Simulation summary

[HISS + transition-state theory with a kT/h prefactor] germanium dangling bond with two Si back-bonds and one Ge back-bond near the SiO2/Si0.5Ge0.5(001) interface, Si0.5Ge0.5 relaxed, 1.4 Å into the Si0.5Ge0.5 from interface 1, total charge +1, reaction: Ge-H + H in a bond of the channel → bare Ge + H2 (remark: one path at one site in one model; the same calculation in HSE06 missed its lab check): order of magnitude, log10(k/s⁻¹), of the forward rate with zero-point vibrational energy correction at 125 °C = 2.5, order of magnitude, log10(k/s⁻¹), of the forward rate with zero-point vibrational energy correction at 400 °C = 7.0, common logarithm of the zero-point-corrected back-reaction rate in s⁻¹ at 125 °C = 1.9, common logarithm of the zero-point-corrected back-reaction rate in s⁻¹ at 400 °C = 6.6